Computed values

1. Cs₂ThAu₂Te₄ (space group C2/m): r2SCAN meta-GGA (remark: doubtful) hole mass (harmonic mean over directions) 0.393 m_e
2. Bi₂STeSe (space group P2/m): MVS hole mass (harmonic mean over directions) 0.251 m_e
3. RbCdIrBr₄Cl₂ (space group C2): HISS (remark: doubtful) hole mass (harmonic mean over directions) 2.264 m_e
4. Al₅Sb₃Te₃ (space group Pmm2): AM05 hole mass (harmonic mean over directions) 0.680 m_e
5. Rb₃LuBrCl₅ (space group P1): r²SCAN+D4 (remark: doubtful) hole mass (harmonic mean over directions) 4.977 m_e
6. Zr2TiS3H3Cl3 (space group Cm): r²SCAN+D3(BJ) hole mass (harmonic mean over directions) 0.928 m_e
7. Ca4N2HI (space group R-3m): DFT-LDA hole mass (harmonic mean over directions) 0.533 m_e, shear modulus (Hill average) 40.64 GPa, Young's modulus (Hill average) 99.95 GPa, elastic constant C11 140.4 GPa, elastic constant C12 41.00 GPa
8. MgCd3S2TeSe (space group Cm): DFT-LDA hole mass (harmonic mean over directions) 0.263 m_e, energy of mixing from MgCd3S2Se2 and MgCd3S2Te2 in the Fmm2 structure 1.057 meV/atom
9. CrAlH₆ (space group R3̄): PBEsol+U+SOC hole mass (harmonic mean over directions) 0.688 m_e, largest spin moment on one atom 3.185 μB, largest orbital moment on one atom, in size 0.024 μB
10. Tl2MgF4 (space group I4/mmm): DFT-LDA hole mass (harmonic mean over directions) 0.839 m_e
11. CuCdAlS₃ (space group Cm): GGA-PBEsol (remark: doubtful) hole mass (harmonic mean over directions) 0.451 m_e
12. Na₂InYIBr₅ (space group P1): GGA-PBEsol (remark: doubtful) hole mass (harmonic mean over directions) 3.465 m_e
13. ordered Cd₀.₂Zn₀.₈S₀.₂Se₀.₈ (space group I4̄m2): r2SCAN meta-GGA hole mass (harmonic mean over directions) 0.313 m_e
14. Sr₂ZnI₆ (space group C2/m): r2SCAN meta-GGA hole mass (harmonic mean over directions) 1.326 m_e
15. RbK₂TeF (space group P4/mmm): r2SCAN meta-GGA hole mass (harmonic mean over directions) 0.716 m_e
16. Ga₃PAsSb (space group Imm2): rSCAN hole mass (harmonic mean over directions) 0.116 m_e